Calculated properties

Compound & System & Functional & Mayer bond order of the extra hydrogen–aluminum bond connecting the two reactant fragments & Hirshfeld charge of the first reactant fragment [e] \\
\hline
product complex for the gas-phase ligand-exchange reaction AlH(CH₃)₂ + AlCl₃ → AlH(CH₃)Cl + Al(CH₃)Cl₂ & singlet state & ωB97X-D3(BJ) & 0.47 & 0.06 \\